First-principles data

formula; space group; system; functional; electronic density of states near the Fermi level (within about 0.2 eV) [states/eV per atom]
Nb₄CoAs; P4/mcc; (101) surface, 7.8 Å thick film; vdW-DF-C09; 0.946